crystal  case  method  remark  molecular adsorption energy, E(surface + molecule) − E(surface) − E(molecule) [eV]
SiOCH model surface of methylated a-SiO2 (2.8 Si-CH3/nm², 1.4 OH/nm²)  dicarbonyl(cyclopentadienyl)(ethyl)ruthenium adsorbed on a full inhibitor layer of acetic acid (bound by AcOH + OH* → C2H3O2* + H2O; 0.7 per nm²), 1.45 nm² cell  rev-vdW-DF2//r2SCAN+rVV10  not checked against measurements; one patch of a glass that a learned potential made; the slab may have a lower form  -0.53